Computed values

PtSc7Cl12 (R-3) was studied in HSE, where its magnitude of the largest Sc magnetic moment within atomic spheres equals 0.60 μB.
CoP₃O₉ (Pccn) was studied in r2SCAN+U, where its E above hull equals 0.0 meV per atom and its mass density equals 3.02 g cm⁻³.
LuNiGe₃ (Cmmm) was studied in r²SCAN, where its real part ε1 of the complex permittivity for 633 nm light equals 2.2 and its absorptive part ε2 of the complex permittivity for 633 nm light equals 22.
RbCeMgBr₆ (P3̄1c) was studied in r2SCAN+U, where its depth of the other spin channel's band edge below the valence band maximum equals 1.45 eV and its spin splitting between the conduction band edges equals 0.85 eV.